Simulation summary

## zircon-type ScVO4 [I41/amd], (110) surface, 4.8 Å film
hybrid DFT (HSE06) results
average nearest-neighbour interatomic distance: 1.756 angstrom
height difference between the highest and lowest nuclei in the film: 4.364 angstrom
shortest interatomic distance d_min: 1.674 angstrom

## YScSn [P4/nmm], (001) surface, 8.1 Å film
DFT (r2SCAN) results
average nearest-neighbour interatomic distance: 3.131 angstrom
height difference between the highest and lowest nuclei in the film: 5.406 angstrom
shortest interatomic distance d_min: 3.114 angstrom

## BaLa2Se3(10-10) slab [P-3m1], 11.3 Å thick
DFT (r2SCAN) results
average nearest-neighbour interatomic distance: 2.972 angstrom
height difference between the highest and lowest nuclei in the film: 9.914 angstrom
shortest interatomic distance d_min: 2.831 angstrom

## BeCuGaSe3(010) slab [Cm], 7.7 Å thick
hybrid DFT (HSE06) results
average nearest-neighbour interatomic distance: 2.258 angstrom
height difference between the highest and lowest nuclei in the film: 6.343 angstrom
shortest interatomic distance d_min: 2.154 angstrom

## Ag9Cu(110) slab [P4/m], 9.0 Å thick
DFT (r2SCAN) results
average nearest-neighbour interatomic distance: 2.778 angstrom
height difference between the highest and lowest nuclei in the film: 8.055 angstrom
shortest interatomic distance d_min: 2.726 angstrom

## PuIn(110) slab [P4/mmm], 11.0 Å thick
DFT (PBEsol) results
average nearest-neighbour interatomic distance: 3.086 angstrom
height difference between the highest and lowest nuclei in the film: 8.863 angstrom
shortest interatomic distance d_min: 3.042 angstrom

## ordered Sr0.8Ca0.2O(001) slab [I4/m], 7.6 Å thick
hybrid DFT (HSE06) results
average nearest-neighbour interatomic distance: 2.470 angstrom
height difference between the highest and lowest nuclei in the film: 5.070 angstrom
shortest interatomic distance d_min: 2.399 angstrom

## TaNi6Cu5(001) slab [P2/m], 18.4 Å thick
DFT (r2SCAN) results
average nearest-neighbour interatomic distance: 2.459 angstrom
height difference between the highest and lowest nuclei in the film: 16.50 angstrom
shortest interatomic distance d_min: 2.431 angstrom